Simulation summary

r²SCAN+rVV10 predicts that Te_{Se} in monoclinic arsenic selenide (As2Se3) (C2/m) (on the 4i site with 3 As neighbours at a mean 2.62 Å) has a shortest Te–As bond length, q = 0 of 2.69 Å and a Te displacement from the ideal lattice site, charge state 0 of 0.20 Å.